First-principles data

* NaAu₂ClBr₂ in P3m1, at 2 gigapascals: DFT-PBE volume 23.2 Å³/atom
* Zr₂Mo₃N₅ in R3̄m: MACE-MPA-0 (machine-learned potential) formation energy -0.76 eV/atom
* CaCo2O4 in Pmmn: DFT (LDA) calculated smallest direct gap 0.790 eV
* NiFe₂MnGe₂ in P3m1: DFT-PBEsol volume 11.8 Å³/atom
* ordered Sn₀.₁₂₅Ge₀.₁₂₅Si₀.₇₅ in P4̄2m, ε = +2.25% along [110], all other strain components zero: PW91 (remark: doubtful: the gap is so narrow that the bands may be crossed or inverted) calculated band gap 0.13 eV
* AlGaIn₄P₆ in Cm, ε = +3% along [100], all other strain components zero: DFT-HSE06 calculated smallest direct gap 1.695 eV
* ordered ZnS₀.₅Se₀.₅ in P4̄m2, ε_biax = +2.25% in the (001) plane: DFT-r2SCAN strain normal to the (001) plane -2.702 %
* W2Mo2SSe7 in P3m1, -2.4% biaxial strain in the (0001) plane, other dimensions held: optB88-vdW calculated smallest direct gap 1.068 eV
* ZrSnS₂Se₂ in P3m1: r2SCAN+rVV10 calculated smallest direct gap 1.565 eV
* MnVO4 in Pmn21: DFT-HSE06 largest spin moment on one atom 2.693 μB
* β-Ge₃N₄ in P6₃/m, ε_biax = +1% in the (0001) plane: DFT-PBEsol mean electron effective mass 0.24 m_e
* Ga4PAsSb2 in Pm: PET-OMat-S (machine-learned potential) formation energy -0.23 eV/atom
* NbMoCN in R3m: DFT-PBEsol density 8.457 g/cm³, mean distance to the nearest neighbour 2.128 Å, lattice constant a 3.106 Å, lattice constant c 15.15 Å, mean distance from the Mo site to its 6 nearest neighbours 2.211 Å
* PtHfS₄ in P2/m, ε_biax = -1.5% in the (100) plane: r2SCAN+D3(BJ) lattice constant a 5.855 Å, lattice constant b 3.540 Å, lattice constant c 5.856 Å, density 6.868 g/cm³, mean distance to the nearest neighbour 2.433 Å, shortest distance from S to its first shell of neighbours 2.405 Å
* Al₂BN₃ in P6₃mc: mBJ mean electron effective mass 0.39 m_e
* HgS in P6₃mc: DFT-HSE06 calculated smallest direct gap 0.370 eV; vs lab value: HgS (hexagonal, P3121): band gap 2.0 eV (300 K)